Simulation summary

Task: estimate the rev-vdW-DF2 result for Th2S3-type Ti2O3 (Pnma).
Answer: highest phonon frequency, without LO-TO splitting 682 cm-1, zero-point energy 0.076 eV/atom and vibrational entropy at 298 K per mole of formula units 68.1 J/(mol K)

Q: What does rev-vdW-DF2 give for ε-TiH<sub>2</sub>?
A: The highest phonon frequency, without LO-TO splitting is 1401 cm-1, the zero-point energy is 0.169 eV/atom and the vibrational entropy at 298 K per mole of formula units is 26.7 J/(mol K).

Task: estimate the rev-vdW-DF2 result for alpha-Pt<sub>2</sub>Si.
Answer: highest phonon frequency, without LO-TO splitting 396 cm-1, zero-point energy 0.034 eV/atom and vibrational entropy at 298 K per mole of formula units 101.9 J/(mol K)

Task: estimate the rev-vdW-DF2 result for PdAl (P213).
Answer: highest phonon frequency, without LO-TO splitting 351 cm-1, zero-point energy 0.037 eV/atom and vibrational entropy at 298 K per mole of formula units 58.8 J/(mol K)

Q: What does rev-vdW-DF2 give for Cu<sub>3</sub>Al (Pmmn)?
A: The highest phonon frequency, without LO-TO splitting is 300 cm-1, the zero-point energy is 0.033 eV/atom and the vibrational entropy at 298 K per mole of formula units is 124.8 J/(mol K).

Q: What does rev-vdW-DF2 give for alpha-MoSi2 (I4/mmm)?
A: The highest phonon frequency, without LO-TO splitting is 440 cm-1, the zero-point energy is 0.052 eV/atom and the vibrational entropy at 298 K per mole of formula units is 61.1 J/(mol K).

Task: estimate the rev-vdW-DF2 result for VZn3 (Pm-3m).
Answer: highest phonon frequency, without LO-TO splitting 277 cm-1, zero-point energy 0.032 eV/atom and vibrational entropy at 298 K per mole of formula units 126.0 J/(mol K)

Q: What does rev-vdW-DF2 give for RhF<sub>5</sub> (P2<sub>1</sub>/c) (remark: open d shells are described poorly without a U)?
A: The highest phonon frequency, without LO-TO splitting is 706 cm-1, the zero-point energy is 0.057 eV/atom and the vibrational entropy at 298 K per mole of formula units is 153.4 J/(mol K).